r²SCAN ΔSCF on r²SCAN+rVV10 geometries gives a surface Al atom (bonded to 3 N, and to Si of the adsorbate; 0.1 Å above the adsorbate-free surface's top heavy atom) beside the adsorbed product of the step Si2Cl6 → SiCl3* + SiCl3* (SiCl3 = trichlorosilyl) on bare AlN (10$\bar{1}$0) substrate (coverage = 1.08/nm2) (remark: its lab check passed, but had no case like this; the product may have lower forms) a core-level Al 2p3/2 binding-energy shift (relative to the substrate's own line) of 1.26 eV, an initial-state part of the Al 2p3/2 shift (relative to the substrate's own line) of 1.46 eV and a final-state (screening) part of the Al 2p3/2 shift (relative to the substrate's own line) of -0.20 eV.